Computed values

Q: What does r²SCAN+rVV10 give for wurtzite-type AlN with zinc substituted on 8.33% and silicon on 8.33% of the cation sites ((0001) film, εxx = εyy = +2%, single SQS cell (Al40Zn4Si4N48))?
A: The mean Z* of N normal to the c axis is -2.54 e and the average Born effective charge of N along the c axis is -2.71 e.

Task: estimate the r²SCAN+rVV10 result for wurtzite-type GaN with strontium substituted on 12.5% and germanium on 12.5% of the cation sites (stress-free, Ga36Sr6Ge6N48 SQS supercell, one configuration).
Answer: mean Z* of N normal to the c axis -2.70 e and average Born effective charge of N along the c axis -2.78 e

Q: What does r²SCAN+rVV10 give for wurtzite-type AlN with calcium substituted on 16.7% and zirconium on 16.7% of the cation sites ((0001) film, εxx = εyy = -1%, single SQS cell (Al32Ca8Zr8N48))?
A: The mean Z* of N normal to the c axis is -2.75 e and the average Born effective charge of N along the c axis is -2.86 e.

Q: What does r²SCAN+rVV10 give for wurtzite Al0.75Sc0.25N with Y on 16.7% of the cation sites (stress-free, one quasi-random Al28Sc12Y8N48 cell)?
A: The mean Z* of N normal to the c axis is -2.84 e and the average Born effective charge of N along the c axis is -2.98 e.

Task: estimate the r²SCAN+rVV10 result for wurtzite Al0.75Sc0.25N doped with 2.08% Y on the cation sites (stress-free, Al35Sc12YN48 SQS supercell, one configuration).
Answer: mean Z* of N normal to the c axis -2.72 e and average Born effective charge of N along the c axis -2.87 e

Q: What does r²SCAN+rVV10 give for wurtzite Al0.67Sc0.33N doped with Si (6.25% of cation sites), charge-compensated by cation vacancies (2.08% of cation sites) (stress-free, Al28Sc16Si3N48 SQS supercell, one configuration)?
A: The mean Z* of N normal to the c axis is -2.75 e and the average Born effective charge of N along the c axis is -2.91 e.

Task: estimate the r²SCAN+rVV10 result for wurtzite Al0.67Sc0.33N doped with Hf (18.8% of cation sites), charge-compensated by cation vacancies (6.25% of cation sites) (stress-free, Al20Sc16Hf9N48 SQS supercell, one configuration).
Answer: mean Z* of N normal to the c axis -2.88 e and average Born effective charge of N along the c axis -3.37 e

Task: estimate the r²SCAN+rVV10 result for wurtzite-type AlN with zinc substituted on 12.5% and tin on 12.5% of the cation sites (stress-free, Al36Zn6Sn6N48 SQS supercell, one configuration).
Answer: mean Z* of N normal to the c axis -2.56 e and average Born effective charge of N along the c axis -2.71 e

Task: estimate the r²SCAN+rVV10 result for wurtzite Al0.83Sc0.17N with La on 12.5% of the cation sites (stress-free, one quasi-random Al34Sc8La6N48 cell).
Answer: mean Z* of N normal to the c axis -2.86 e and average Born effective charge of N along the c axis -3.00 e

Q: What does r²SCAN+rVV10 give for wurtzite-type AlN with zinc substituted on 33.3% and tantalum on 16.7% of the cation sites (stress-free, Al24Zn16Ta8N48 SQS supercell, one configuration)?
A: The mean Z* of N normal to the c axis is -2.65 e and the average Born effective charge of N along the c axis is -2.90 e.

Task: estimate the r²SCAN+rVV10 result for wurtzite AlN with Ca on 16.7% of the cation sites and Si on 16.7% of the cation sites ((0001) film at -3% biaxial strain, one quasi-random Al32Ca8Si8N48 cell).
Answer: mean Z* of N normal to the c axis -2.60 e and average Born effective charge of N along the c axis -2.70 e

Task: estimate the r²SCAN+rVV10 result for wurtzite-type AlN with magnesium substituted on 8.33% and silicon on 8.33% of the cation sites ((0001) film, εxx = εyy = +1%, single SQS cell (Al40Mg4Si4N48)).
Answer: mean Z* of N normal to the c axis -2.53 e and average Born effective charge of N along the c axis -2.69 e

Q: What does r²SCAN+rVV10 give for wurtzite Al0.75Sc0.25N doped with 16.7% La on the cation sites ((0001) film, εxx = εyy = 0%, single SQS cell (Al28Sc12La8N48))?
A: The mean Z* of N normal to the c axis is -2.98 e and the average Born effective charge of N along the c axis is -3.08 e.

Task: estimate the r²SCAN+rVV10 result for wurtzite Ga0.75Sc0.25N with Lu on 2.08% of the cation sites (stress-free, one quasi-random Ga35Sc12LuN48 cell).
Answer: mean Z* of N normal to the c axis -2.78 e and average Born effective charge of N along the c axis -2.93 e

Q: What does r²SCAN+rVV10 give for wurtzite-type GaN with calcium substituted on 8.33% and hafnium on 8.33% of the cation sites (stress-free, Ga40Ca4Hf4N48 SQS supercell, one configuration)?
A: The mean Z* of N normal to the c axis is -2.70 e and the average Born effective charge of N along the c axis is -2.87 e.

Q: What does r²SCAN+rVV10 give for wurtzite GaN with Sr on 8.33% of the cation sites and Ge on 8.33% of the cation sites (stress-free, one quasi-random Ga40Sr4Ge4N48 cell)?
A: The mean Z* of N normal to the c axis is -2.67 e and the average Born effective charge of N along the c axis is -2.80 e.